Computed values

compound & symmetry & theory & result \\
\hline
Sc$_{2}$TiNiCu$_{2}$Al$_{3}$ & #38 & r2SCAN & electric field gradient V$_{zz}$ at Sc 0.89 ×10²¹ V/m²; quadrupole asymmetry parameter for scandium 0.83; absolute value of eQV_zz/h at the scandium nucleus 4.71 MHz; maximum scandium nuclear quadrupole resonance (NQR) frequency 0.935 MHz; electric field gradient V$_{zz}$ at Ti -0.83 ×10²¹ V/m²; quadrupole asymmetry parameter for titanium 0.85 \\
CaRhIn$_{4}$ & #51 & r2SCAN & electric field gradient V$_{zz}$ at Ca -2.25 ×10²¹ V/m²; quadrupole asymmetry parameter for calcium 0.69; absolute value of eQV_zz/h at the calcium nucleus 2.22 MHz; maximum calcium nuclear quadrupole resonance (NQR) frequency 0.452 MHz \\
FrNa$_{4}$I$_{5}$ & #12 & r2SCAN+rVV10 & electric field gradient V$_{zz}$ at Fr -18.2 ×10²¹ V/m²; quadrupole asymmetry parameter for francium 0.65 \\
SnS$_{2}$ (tin(IV) sulfide) & #166 & r2SCAN+rVV10 & electric field gradient V$_{zz}$ at Sn 1.05 ×10²¹ V/m²; quadrupole asymmetry parameter for tin 0.00 \\
HfRhPdPt & Pmmm & r2SCAN & electric field gradient V$_{zz}$ at Pd -5.27 ×10²¹ V/m²; quadrupole asymmetry parameter for palladium 0.10; absolute value of eQV_zz/h at the palladium nucleus 84.1 MHz; maximum palladium nuclear quadrupole resonance (NQR) frequency 25.2 MHz \\
KZnMnCl5 & C2/c & r2SCAN+U+rVV10 & electric field gradient V$_{zz}$ at K 1.98 ×10²¹ V/m²; quadrupole asymmetry parameter for potassium 0.13; absolute value of eQV_zz/h at the potassium nucleus 2.88 MHz; maximum potassium nuclear quadrupole resonance (NQR) frequency 1.45 MHz; electric field gradient V$_{zz}$ at Zn -1.28 ×10²¹ V/m²; quadrupole asymmetry parameter for zinc 0.83 \\
ordered Hf$_{0.5}$Ti$_{1.5}$Bi & #12 & r2SCAN & electric field gradient V$_{zz}$ at Hf -18.7 ×10²¹ V/m²; quadrupole asymmetry parameter for hafnium 0.53; absolute value of eQV_zz/h at the hafnium nucleus 1524 MHz; maximum hafnium nuclear quadrupole resonance (NQR) frequency 317 MHz \\
BaDy$_{2}$Te$_{4}$ & #62 & r2SCAN+rVV10 & electric field gradient V$_{zz}$ at Ba 1.17 ×10²¹ V/m²; quadrupole asymmetry parameter for barium 0.52; absolute value of eQV_zz/h at the barium nucleus 6.67 MHz; maximum barium nuclear quadrupole resonance (NQR) frequency 3.48 MHz \\
Y2Ir2Al3 & C2/m & r2SCAN & electric field gradient V$_{zz}$ at Y -10.4 ×10²¹ V/m²; quadrupole asymmetry parameter for yttrium 0.30 \\
Sc6As2Te3Se & C2/m & r2SCAN & electric field gradient V$_{zz}$ at As -0.29 ×10²¹ V/m²; quadrupole asymmetry parameter for arsenic 0.94; absolute value of eQV_zz/h at the arsenic nucleus 2.17 MHz; maximum arsenic nuclear quadrupole resonance (NQR) frequency 1.24 MHz; electric field gradient V$_{zz}$ at Se -1.71 ×10²¹ V/m²; quadrupole asymmetry parameter for selenium 0.11 \\
Ag$_{2}$MnCr$_{2}$Se$_{6}$ & #12 & r2SCAN & electric field gradient V$_{zz}$ at Cr 2.00 ×10²¹ V/m²; quadrupole asymmetry parameter for chromium 0.32; absolute value of eQV_zz/h at the chromium nucleus 7.27 MHz; maximum chromium nuclear quadrupole resonance (NQR) frequency 3.70 MHz \\
PbCrO(BO$_{3}$) & #62 & r2SCAN+U & electric field gradient V$_{zz}$ at Pb 29.1 ×10²¹ V/m²; quadrupole asymmetry parameter for lead 0.68; electric field gradient V$_{zz}$ at Cr -6.16 ×10²¹ V/m²; quadrupole asymmetry parameter for chromium 0.68; absolute value of eQV_zz/h at the chromium nucleus 22.4 MHz; maximum chromium nuclear quadrupole resonance (NQR) frequency 12.0 MHz \\
V$_{2}$Ir$_{9}$Cu & #123 & r2SCAN & electric field gradient V$_{zz}$ at V 0.41 ×10²¹ V/m²; quadrupole asymmetry parameter for vanadium 0.00; absolute value of eQV_zz/h at the vanadium nucleus 0.518 MHz; maximum vanadium nuclear quadrupole resonance (NQR) frequency 0.111 MHz; electric field gradient V$_{zz}$ at Cu 0.73 ×10²¹ V/m²; quadrupole asymmetry parameter for copper 0.00 \\
Co$_{3}$Cu & #166 & r2SCAN & electric field gradient V$_{zz}$ at Cu 0.04 ×10²¹ V/m²; quadrupole asymmetry parameter for copper 0.00; absolute value of eQV_zz/h at the copper nucleus 0.220 MHz; maximum copper nuclear quadrupole resonance (NQR) frequency 0.110 MHz \\
Sr$_{6}$YSc(BO$_{3}$)$_{6}$ & #148 & r2SCAN & electric field gradient V$_{zz}$ at Sr -4.60 ×10²¹ V/m²; quadrupole asymmetry parameter for strontium 0.75; absolute value of eQV_zz/h at the strontium nucleus 33.9 MHz; maximum strontium nuclear quadrupole resonance (NQR) frequency 5.39 MHz; electric field gradient V$_{zz}$ at Y -2.84 ×10²¹ V/m²; quadrupole asymmetry parameter for yttrium 0.00 \\
HfVMo & Imma & r2SCAN & electric field gradient V$_{zz}$ at Hf -0.86 ×10²¹ V/m²; quadrupole asymmetry parameter for hafnium 0.03; absolute value of eQV_zz/h at the hafnium nucleus 70.4 MHz; maximum hafnium nuclear quadrupole resonance (NQR) frequency 15.1 MHz; electric field gradient V$_{zz}$ at V -1.00 ×10²¹ V/m²; quadrupole asymmetry parameter for vanadium 0.19 \\
Li$_{2}$Sr$_{6}$Cr$_{2}$ON$_{8}$ & #2 & r2SCAN & electric field gradient V$_{zz}$ at Li 0.21 ×10²¹ V/m²; quadrupole asymmetry parameter for lithium 0.49; absolute value of eQV_zz/h at the lithium nucleus 0.208 MHz; maximum lithium nuclear quadrupole resonance (NQR) frequency 0.108 MHz; electric field gradient V$_{zz}$ at Cr 1.07 ×10²¹ V/m²; quadrupole asymmetry parameter for chromium 0.60 \\
LaAcCuSe$_{4}$ & #11 & r2SCAN+rVV10 & electric field gradient V$_{zz}$ at La 3.54 ×10²¹ V/m²; quadrupole asymmetry parameter for lanthanum 0.70; absolute value of eQV_zz/h at the lanthanum nucleus 17.6 MHz; maximum lanthanum nuclear quadrupole resonance (NQR) frequency 3.58 MHz; electric field gradient V$_{zz}$ at Cu 3.87 ×10²¹ V/m²; quadrupole asymmetry parameter for copper 0.80 \\
Li$_{3}$WRh$_{4}$ & #139 & r2SCAN & electric field gradient V$_{zz}$ at W -2.28 ×10²¹ V/m²; quadrupole asymmetry parameter for tungsten 0.00; electric field gradient V$_{zz}$ at Rh -5.49 ×10²¹ V/m²; quadrupole asymmetry parameter for rhodium 0.54 \\
RbMnNpBr$_{6}$ & #163 & r2SCAN+U & electric field gradient V$_{zz}$ at Rb -1.26 ×10²¹ V/m²; quadrupole asymmetry parameter for rubidium 0.00; absolute value of eQV_zz/h at the rubidium nucleus 4.08 MHz; maximum rubidium nuclear quadrupole resonance (NQR) frequency 2.04 MHz; electric field gradient V$_{zz}$ at Mn -0.28 ×10²¹ V/m²; quadrupole asymmetry parameter for manganese 0.00 \\
AgBi$_{2}$ScS$_{5}$ & #36 & r2SCAN & electric field gradient V$_{zz}$ at Ag -7.82 ×10²¹ V/m²; quadrupole asymmetry parameter for silver 0.38; electric field gradient V$_{zz}$ at Sc -1.31 ×10²¹ V/m²; quadrupole asymmetry parameter for scandium 0.90; absolute value of eQV_zz/h at the scandium nucleus 6.96 MHz; maximum scandium nuclear quadrupole resonance (NQR) frequency 1.36 MHz \\
AcAgHg$_{2}$F$_{8}$ & #119 & r2SCAN & electric field gradient V$_{zz}$ at Ag 1.41 ×10²¹ V/m²; quadrupole asymmetry parameter for silver 0.00; electric field gradient V$_{zz}$ at Ac 9.78 ×10²¹ V/m²; quadrupole asymmetry parameter for actinium 0.00; electric field gradient V$_{zz}$ at F 3.28 ×10²¹ V/m²; quadrupole asymmetry parameter for fluorine 0.93 \\
La2Ru2Sn & C2/c & r2SCAN & electric field gradient V$_{zz}$ at La -11.1 ×10²¹ V/m²; quadrupole asymmetry parameter for lanthanum 0.86; absolute value of eQV_zz/h at the lanthanum nucleus 55.1 MHz; maximum lanthanum nuclear quadrupole resonance (NQR) frequency 10.9 MHz; electric field gradient V$_{zz}$ at Ru -0.98 ×10²¹ V/m²; quadrupole asymmetry parameter for ruthenium 0.88 \\
BaCuScS$_{3}$ & #63 & r2SCAN & electric field gradient V$_{zz}$ at Ba 4.53 ×10²¹ V/m²; quadrupole asymmetry parameter for barium 0.75; absolute value of eQV_zz/h at the barium nucleus 25.9 MHz; maximum barium nuclear quadrupole resonance (NQR) frequency 14.1 MHz; electric field gradient V$_{zz}$ at Cu -0.83 ×10²¹ V/m²; quadrupole asymmetry parameter for copper 0.36 \\